Calculated properties

DFT (r2SCAN) gives Na migration by the interstitial mechanism in Ti2AlC (P63/mmc) a magnetic moment of Na (in the lowest state) of 0.11 μB, a relaxation volume (in the lowest state) of 19.1 Å³, a shortest Na-Ti distance (in the lowest state) of 2.90 Å and a shortest Na-Al distance (in the lowest state) of 3.06 Å.